{"compound": "CH3CHCHC_ads → CH2CHCHC_ads + H_ads on silicon-terminated NbSi2(10-12)", "method": "harmonic transition-state theory on optB88-vdW//rev-vdW-DF2", "remark": "the same calculation in rev-vdW-DF2 missed its lab check on barriers", "log10 kf(200 °C) in s⁻¹": 1.0, "log10 kf(300 °C) in s⁻¹": 3.2, "log10 kf(400 °C) in s⁻¹": 4.7, "lg(k_rev/s⁻¹) at 300 °C, site-normalised, unit coverages": 4.5}
{"compound": "InGaZnO4 in the amorphous phase", "system": "Ga atom (bonded to 4 O; 2.89 Å from the defect) at interstitial H (charge -1; as a hydroxyl; nearest metals Ga at 2.4 Å, Ga at 2.5 Å, Zn at 2.8 Å, Ga at 2.9 Å and Ga at 3.1 Å)", "method": "DFT (r2SCAN)", "remark": "such values missed their lab check; a learned potential made the glass; metals trap two of the electrons, and in HSE06 such forms are almost never as stable as charge +1", "NQCC C_Q for Ga-71 [MHz]": 15.4, "electric field gradient asymmetry parameter": 0.64}
{"compound": "Pt2LuSi", "space_group": "Pnma, No. 62", "system": "r2SCAN-optimized geometry, lattice parameters a > b > c", "method": "PBEsol + Boltzmann transport with a constant mean free path", "remark": "the same calculation in r2SCAN missed its lab check", "apparent Hall density at T = 295 K based on the magnitude of the average RH [×10²² cm⁻³]": 1.72, "Hall mobility at 295 K normalized to a 1 nm mean free path [cm² V⁻¹ s⁻¹]": 1.62}
{"compound": "cubic dysprosium sesquioxide", "system": "zinc interstitial", "method": "hybrid DFT (HSE06)", "remark": "a lower state may be missing; a charge may not be stable; this method missed its lab check", "q_min (lowest stable charge state) [e]": -2}